Simulation summary

At the r2SCAN level, NaSc6OsBr12 (R-3) shows a calculated band gap of 0.7 eV.
At the HSE06 level, Li2Ba3Cu2MgGe2SiS12 (P1) shows a calculated band gap of 3.2 eV.